{"compound": "Cs2GeF6", "space_group": "Fm-3m", "method": "LDA", "ΔE_f [eV/atom]": -3.04}
{"compound": "ordered Hf₀.₇₅Ti₀.₂₅N", "space_group": "Pm3̄m", "method": "revPBE", "remark": "doubtful: it includes the strain energy of another functional's geometry", "ΔE_f [eV/atom]": -1.72}
{"compound": "AuAg₂Sb", "space_group": "P3̄m1", "method": "PBEsol", "ΔE_f [eV/atom]": 0.10}
{"compound": "YC₆", "space_group": "Pm3̄m", "method": "TPSS", "ΔE_f [eV/atom]": 1.97}
{"compound": "cubic boron monophosphide", "method": "PBE", "ΔE_f [eV/atom]": -0.43, "lab value": "formation enthalpy -27.6 kcal/mol (cubic, 298 K)"}
{"compound": "TaRe", "space_group": "P4/nmm", "method": "PET-OMAD-S (machine-learned potential)", "ΔE_f [eV/atom]": -0.15}
{"compound": "W2CSi", "space_group": "P-6m2", "method": "PBEsol", "ΔE_f [eV/atom]": -0.06}
{"compound": "Be₂ZnCu₃", "space_group": "P3̄m1", "method": "LDA", "ΔE_f [eV/atom]": -0.08}
{"compound": "SrGaSnH", "space_group": "P3m1", "method": "LDA", "remark": "doubtful: it includes the strain energy of another functional's geometry", "ΔE_f [eV/atom]": -0.56}
{"compound": "TaTi₂B₆", "space_group": "R3̄m", "method": "r²SCAN", "remark": "doubtful: it includes the strain energy of another functional's geometry", "ΔE_f [eV/atom]": -0.99}
{"compound": "scheelite strontium tungsten oxide", "method": "LDA", "ΔE_f [eV/atom]": -3.00, "lab value": "formation enthalpy -1639.7 kJ/mol (tetragonal, 298 K)"}
{"compound": "ZrTiGe", "space_group": "R3m", "method": "r²SCAN", "ΔE_f [eV/atom]": -0.29}
{"compound": "Pb₂SnSe₂Te", "space_group": "I4/mmm", "method": "r²SCAN", "ΔE_f [eV/atom]": -0.52}
{"compound": "lanthanum lutetium oxide", "space_group": "P6̄m2", "method": "PBEsol", "ΔE_f [eV/atom]": -3.32}
{"compound": "SrCd", "space_group": "Pm-3m", "method": "PBEsol", "ΔE_f [eV/atom]": -0.32}
{"compound": "TiCuAl₂", "space_group": "P4/mmm", "method": "PBEsol", "ΔE_f [eV/atom]": -0.34}